DFT results

Q: What does r²SCAN+rVV10 give for hexagonal As2Ni2Zn (P63mc)?
A: The volume per atom is 14.4 Å3/atom.

Q: What does r²SCAN+U+rVV10 give for monoclinic BiO6V3 (Cc)?
A: The mass density is 6.75 g cm⁻³ and the E_hull (compound itself excluded from the hull) is 68 meV/atom.

Task: estimate the r²SCAN+DMFT at 600 K with a fixed double counting, paramagnetic result for trigonal Nb6NiS8 (P-3) (double counting: fixed, bands: r2scan, kelvin: 600).
Answer: DMFT gap in the paramagnetic phase 0.0 eV, DMFT long-time local moment along one axis in the paramagnetic state, maximum over sites 0.96 Bohr magnetons and largest instantaneous local magnetic moment along one axis from DMFT 1.63 Bohr magnetons

Task: estimate the r²SCAN+rVV10 result for a monoclinic Bi2CdInRb(201) slab (P2/m).
Answer: γ_surf 0.31 J/m2